HSE06-D3(BJ)//r2SCAN+rVV10 gives the etch step (*N)2(*NH)SiF + HF(g) + HF(g) → (*N)(*NH)SiF2 + *NH + HF(g) (HF breaking the Si-N back bond (to *N), with a second HF as the proton's relay) on β-phase Si3N4 (0001) surface functionalized with fluorine at 6.0 atoms/nm² and NH at 6.0 groups/nm² (lateral cell size: 1.50 nm²) (remark: one edge is a state of the slab's back) a calculated E_gap (thin slab, incl. surface states, before reaction) of 5.01 eV, a vacuum-referenced highest occupied eigenvalue of the slab prior to the step of -6.91 eV and an E_LUMO − E_vac of the slab before reaction of -1.90 eV.
r²SCAN gives Si on Ga's site next to a vacancy of Ga in wurtzite GaN in P63mc (charge -1, C1 symmetry, local vibrational mode: the 4th highest of 6 found about its light atoms, in a phonon gap) (remark: the defect has a further local mode, which wasn't calculated) a vibration angle of the defect's Si atom with respect to the c-axis of 77 deg.
HSE06 on r2SCAN geometries predicts that F-43m AlSb with [Zn_Al] = 1.1×10²¹ cm⁻³ (6.25% of Al sites) (periodic impurity array (q = 0), undoped r2SCAN+rVV10 latt. params., w/o SOC) (remark: not checked against measurements) has a hole–dopant scattering potential (rms matrix element × cell volume) for states 0.72 Å⁻¹ apart and 0.22 eV from the band edge of 83 eV Å³.
LAK on r2SCAN geometries predicts that an O atom (bonded to 1 In and 3 Zn; 3.89 Å from the defect) at an O vacancy (charge +2; the missing O was bonded to 2 In and 1 Zn; nearest metals In at 2.1 Å, Zn at 2.2 Å, In at 2.3 Å, Zn at 2.6 Å and Zn at 3.2 Å) in amorphous indium zinc oxide with an atomic In:Zn ratio of 1:2 (remark: such values missed their lab check; a learned potential made the glass) has an electric quadrupole coupling constant C_Q of the O-17 nucleus of 2.93 MHz.
r²SCAN predicts that interstitial boron in trigonal Ni2Al3 in P-3m1, no. 164 (lowest-energy site, B kicks out Ni and occupies its site, B coordinated by 8 Al and 3 Ni, host Ni displaced off-lattice) has a shortest B-Al interatomic distance of 2.40 angstrom, a shortest B-Ni interatomic distance of 2.65 angstrom and a B offset from the closest perfect-lattice Ni position (a vacancy) of 0.02 angstrom.
HSE06 on r2SCAN geometries gives a Zn atom (bonded to 4 O; 2.69 Å from the defect) at interstitial H (charge -1; as H on metal; nearest metals Zn at 1.7 Å, Zn at 1.8 Å, Zn at 2.3 Å, Zn at 2.4 Å and Zn at 2.7 Å) in amorphous Ga-Zn oxide (Ga:Zn = 1:1) (remark: such values missed their lab check; a learned potential made the glass; usually not the lowest form at this charge; includes a lasting rearrangement of the glass) a ⁶⁷Zn quadrupole coupling constant (C_Q) of 13.9 MHz.
LAK on r2SCAN geometries predicts that an O atom (bonded to 1 In and 3 Zn; 3.44 Å from the defect) at an O vacancy with one H 2.6 Å away (charge -1; as H on metal; the missing O was bonded to 3 In and 1 Zn; the metals nearest to the vacant site are In at 1.8 Å, Zn at 2.3 Å, In at 2.3 Å, In at 2.6 Å and Zn at 2.8 Å) in amorphous In-Ga-Zn-O (In:Ga:Zn = 2:1:3) (remark: such values missed their lab check; a learned potential made the glass; it may ionize in a larger cell; metals trap two of the electrons, and in HSE06 such forms are almost never as stable as charge +1) has an electric quadrupole coupling constant C_Q of the O-17 nucleus of 2.43 MHz.
HSE06 predicts that Cl on O's site next to Si on Al's site in alpha-Al2O3 in R-3c (charge +1, spin 1/2, about C1 symmetry, nucleus: O with 1 Si at 1.73 Å and 3 Al at 1.87 to 2.18 Å, 1.73 Å from the atom with the most spin) (remark: this charge is never the stable one) has a ¹⁷O HFC principal value Aii (lowest in magnitude) of -64.0 MHz, a ¹⁷O A-tensor eigenvalue of intermediate magnitude of -64.5 MHz, a ¹⁷O A-tensor eigenvalue of largest magnitude of -86.3 MHz and a core spin-polarisation contribution to A_iso(¹⁷O) of 4.37 MHz.
HSE06-D3(BJ) on r2SCAN+rVV10 geometries predicts that an antiparallel bilayer of CdI2-type ZnBr2 on GaSe in AbbA BaC stacking (sites lettered from the bottom, anions in capitals, strained to a common lattice) (remark: not checked against measurements) has an electrostatic potential jump from the vacuum below to the vacuum above of 66.2 mV.
LAK on r2SCAN geometries gives an O atom (bonded to 4 Zn; 3.59 Å from the defect) at interstitial H (charge +1; as a hydroxyl; nearest metals Zn at 2.4 Å, Zn at 2.6 Å, Zn at 2.6 Å, Zn at 2.8 Å and Zn at 2.9 Å) in amorphous indium zinc oxide with an atomic In:Zn ratio of 1:5 (remark: such values missed their lab check; a learned potential made the glass; includes a lasting rearrangement of the glass) an electric quadrupole coupling constant C_Q of the O-17 nucleus of -1.93 MHz.
r2SCAN+rVV10 predicts that the reaction O-H* + O-Al(OiPr)2* → (O)2Al(OiPr)* + iPrOH (later ligand exchange; following O-H* + Al(OiPr)3 → O-Al(OiPr)2* + iPrOH; the grafted Al is bonded to one O and one OH of the surface) on a-SiO2 (4.1 OH/nm²) (computational cell spanning 1.45 nm^2) (remark: one patch of a glass that a learned potential made) has a calculated energy gap of the unreacted thin slab including surface states of 4.80 eV, a calculated band gap of the thin slab at the transition state (surface states included) of 4.95 eV and a calculated post-reaction bandgap of the thin slab with surface states included and any volatile product desorbed of 5.28 eV.
optB88-vdW//rev-vdW-DF2 predicts that SiHN(CH3)2* → N(CH3)2* + SiH* on the Ni/Si-terminated NiSi(010) surface (b < a < c) (remark: not checked against measurements) has a reaction energy with each species adsorbed separately of 0.17 eV.
r2SCAN ΔSCF gives a substitutional phosphorus impurity at the silicon site neighboring a substitutional aluminum impurity at the silicon site in zircon-type hafnium silicate (charge 0, atom: O with 1 P at 1.55 Å and 2 Hf at 2.20 to 2.36 Å, 1.5 Å from the defect) (remark: such values missed their lab check) an O 1s binding energy shift with respect to the pristine bulk of 1.14 eV, an initial-state term of ΔEB(O 1s) (defective minus perfect crystal) of 0.99 eV and a final-state contribution to the O 1s core-level shift relative to the perfect crystal of 0.15 eV.
r2SCAN ΔSCF on HSE06 geometries predicts that an N atom (bonded to 3 Si at 1.73 to 1.88 Å; 3.5 Å from the defect's centre; 3.7 Å into the amorphous Si3N4 from the interface at the metal face (0001) of Al0.25Ga0.75N) at an N vacancy (charge -1; 5.3 Å into the amorphous Si3N4 from the interface at the N face (000-1) of Al0.25Ga0.75N) in a stack of Si3N4/Al0.25Ga0.75N system (polar Al0.25Ga0.75N orientations) (remark: atoms' shifts narrowly missed their lab check; one small model of the interface; includes this model's interface dipole) has a N 1s XPS chemical shift relative to the average binding energy inside defect-free Al0.25Ga0.75N of -0.42 eV.
r2SCAN+rVV10 predicts that the etch step XeF2(g) → F (held as an anion, near the surface but with no covalent bond to it) + F (on 3 Mo) + Xe (near the surface, with no covalent bond to it) (XeF2 breaking its Xe-F bond) on single-layer MoS2 with one upper-sublayer S vacancy per 16 upper-sublayer S atoms (lateral cell size: 1.40 nm²) (remark: not checked against measurements; no saddle was found) has an activation energy relative to the start of the reaction path of 0.00 eV.
HSE06-D3(BJ)//r2SCAN+rVV10 predicts that the reaction Hf(CH3COO)* + 3 F* → Hf vacancy + HfF3(CH3COO)(g) at a top Hf atom (originally bonded to 6 F; already out on the surface, 6.3 Å from its lattice site) on F-terminated m-HfO2(-111) (18.3 F nm⁻²) (after surface restructuring, in a cell of 1.31 nm²) (remark: not checked against measurements; the surface has many rebuilt forms, and lower ones may exist; the surface is metastable, as it has a lower form) has an energy cost of releasing the etch product from the surface into the gas phase of 3.11 eV.
HSE06 at r2SCAN's lattice gives a substitutional titanium impurity at the silicon site neighboring a substitutional magnesium impurity at the silicon site in 4H-silicon carbide (4H polytype, charge -1, C1 symmetry, local vibrational mode: the highest of 4, mostly of atoms other than the defect's Mg, in a phonon gap) (remark: its lab check passed, but had no case like this) a vibrational frequency in the harmonic approximation of 707 cm-1.
PBEsol predicts that B/Gd co-doped zinc-blende AlN (12.5% B and 12.5% Gd, as fractions of cation sites) (0 GPa, Al36B6Gd6N48 quasirandom supercell, single configuration) (remark: not checked against measurements) has a relative energy (wurtzite phase = 0) of 39.4 meV per formula unit.
harmonic transition-state theory on optB88-vdW//rev-vdW-DF2 predicts that Ni(CH2CHCH2)(ads) + H(ads) → Ni(ads) + CH3CHCH2(ads) on Al-terminated NiAl(100) (remark: the same calculation in rev-vdW-DF2 missed its lab check on barriers) has a log10 of the site-normalized backward rate constant in s⁻¹ at unit coverages, 300 °C of 3.5.
r2SCAN+rVV10 on r2SCAN geometries gives an additional tungsten atom in the amorphous Si2N2O matrix (mean over the most stable site of each cell) (remark: not checked against measurements; a learned potential made the glass; the guest binds to a flaw of the glass in some cells; inside a band) a (3+/2+) defect level above the top of the valence band of -0.29 eV.
LAK on r2SCAN geometries predicts that an In atom (bonded to 5 O and 1 H; to 5 O without the defect; 1.94 Å from the defect) at an O vacancy holding two H (charge 0; as two H on metals; the missing O was bonded to 2 In and 2 Zn; nearest metals In at 2.1 Å, Zn at 2.3 Å, In at 2.4 Å, Zn at 2.6 Å and Zn at 3.7 Å) in amorphous In-Ga-Zn-O (In:Ga:Zn = 5:1:3) (remark: such values missed their lab check, which had only other elements; a learned potential made the glass) has an indium-115 quadrupolar coupling C_Q of 190 MHz.
r2SCAN ΔSCF on r2SCAN+rVV10 geometries predicts that a C atom (bonded to 3 H and C; one of 4 alike) of intact adsorbed Hf(NEtMe)4 on bare Si(100), with buckled dimers (p(2×2)) (coverage 0.42 per nm²) (remark: not checked against measurements) has a C 1s core-level shift (CLS) relative to the C atom with 3 H and one C as nearest neighbors in the free Hf(NEtMe)4 molecule of 0.20 eV, an initial-state C 1s core-level binding-energy shift (reference: C bonded to 3 H and C in gaseous Hf(NEtMe)4) of 1.22 eV and a C 1s core-level shift, final-state (screening) term, referenced to C bound to 3 H and C in gaseous TEMAH of -1.02 eV.
HSE06 gives Mn on Ti's site in anatase TiO2 in I41/amd (charge -2, spin 5/2, about D2d symmetry, nucleus: Mn with 6 O at 2.05 to 2.19 Å, part of the defect and with the most spin) (remark: not checked against measurements) a ⁵⁵Mn quadrupole coupling constant CQ of 17.4 MHz and a nuclear quadrupole coupling asymmetry η of 0.00.
r2SCAN+rVV10 gives the band of the umbrella of CH3 bonded to C (one mode per cell) at the reacting site before the step Et* + H* → C2H6 (earlier: C2H6 dissociates at a bond to H) on bare (111)-oriented Ir (slab model with a cell area of 1.0 nm²) (remark: not checked against measurements) an infrared band strength per cell for out-of-plane polarisation of 0.2 km/mol.